Calculated properties

Crystal & Symmetry & System & Theory & Minimum interatomic distance r_min for W-W pairs [Å] & d_min(W–Si) [Å] & Minimum interatomic distance r_min for Si-Si pairs [Å] \\
\hline
WSi2 & I4/mmm & randomly placed Si vacancies, 3.2 per 100 lattice sites, or 5% of the Si sites & GGA-PBEsol & 3.10 & 2.51 & 2.52 \\